DFT results

Y5ScMg4 (P4/mmm, #123)
functional: r²SCAN
heat of formation: -0.07 eV/atom

Na2PbMnBr6 (R3, #146)
functional: r2SCAN+U+rVV10 shifted to the HSE06 gap
refractive index in the long-wavelength limit: 1.96
optical dielectric constant: 3.83
index of refraction n for 589 nm light: 2.03
Δn (long-wavelength limit): 0.005
optical birefringence at 589 nm: 0.003
Abbe number: 19

Cs3MoF6 (Fm-3m)
functional: HSE
calculated band gap E_g: 3.66 eV

MgNb5O8 (P4/m, #83)
functional: r²SCAN
volume: 12.3 Å^3/atom

Sc4GeAsSe2 (P2/m, #10)
functional: r²SCAN
average interband contribution to Im(ε) in the 800–2500 nm range: 4.7

Ni5O6 (C2/m, #12)
functional: HSE
maximum absolute local magnetic moment on Ni (atomic-sphere integration): 1.69 Bohr magnetons
maximum absolute local magnetic moment on O (atomic-sphere integration): 0.14 Bohr magnetons

RbInUBr6 (P-31c, #163)
functional: r2SCAN+U
E_hull: 65 meV atom⁻¹
volumetric mass density: 3.99 g/cm^3

La6IrSe3S2 (C2/m)
functional: r2SCAN+rVV10
average interband contribution to Im(ε) in the 800–2500 nm range: 21